DFT results

Co(BF4)F (C2/c, #15) was studied in HSE06, where its computed band gap equals 5.03 eV.
Within r2SCAN, Er3SiO4(SeO3)2F (Pnna) (remark: 4f levels left out) is found to have a computed band gap of 4.74 eV.
Within HSE06, CuS3Br (Pmna, #53) is found to have a computed band gap of 2.48 eV.
NaBi(CO3)2 (Pmc2_1, #26) was studied in HSE06, where its computed band gap equals 5.51 eV.
TiSnSe2 (P6_3/mmc, #194) was studied in HSE06, where its computed band gap equals 0.00 eV.
CmBr2F (R3m, #160) was studied in HSE06, where its computed band gap equals 4.72 eV.
Within HSE06, RbNdMnTe3 (Cmcm, #63) (remark: 4f levels left out) is found to have a computed band gap of 2.08 eV.
Within r2SCAN, CuCm4O7 (C2/m, #12) is found to have a computed band gap of 1.10 eV.
Mg2Rh5PdB2 (P4/mbm, #127) was studied in r2SCAN, where its computed band gap equals 0.00 eV.
GaBr (C2/m) was studied in HSE06, where its computed band gap equals 1.17 eV.
Within r2SCAN, Sc4AgAl3 (I4/mmm, #139) is found to have a computed band gap of 0.00 eV.
Within HSE06, KAuH3 (I4/mmm) is found to have a computed band gap of 2.47 eV.
CsLiNd2Se4 (Cmcm) was studied in HSE06 (remark: 4f levels left out), where its computed band gap equals 2.25 eV.
Within r2SCAN+rVV10, Rb2UPu2Se6 (C2/m, #12) is found to have a computed band gap of 0.39 eV.
KMgInCl4 (P2_1/m, #11) was studied in HSE06, where its computed band gap equals 4.65 eV.
Tl6TaVS8 (P-43m, #215) was studied in HSE06, where its computed band gap equals 2.77 eV.